SevenNet-l3i5 (machine-learned potential) predicts that yavapaiite-type SrGeP2O8 (C2/m) (+2.4% biaxial strain in the (001) plane, other dimensions held) has an energy relative to the unstrained cell of 10.61 meV/atom and a mean in-plane stress, positive in tension of 5.315 GPa.
BLYP+D3 gives CaH2 (Fm-3m) (+0.5% biaxial strain in the (001) plane) an energy relative to the unstrained cell of 0.195 meV/atom and a mean in-plane stress, positive in tension of 0.465 GPa.
PET-OMat-S (machine-learned potential) predicts that Tl2SeCl4Br2 (I4/mmm) (-1.5% biaxial strain in the (001) plane) has an energy relative to the unstrained cell of 0.923 meV/atom and a mean in-plane stress, positive in tension of -0.335 GPa.
PET-OMat-S (machine-learned potential) gives Fe3Ni5 (R-3m) (+0.8% biaxial strain in the (0001) plane) an energy relative to the unstrained cell of 1.652 meV/atom and a mean in-plane stress, positive in tension of 2.907 GPa.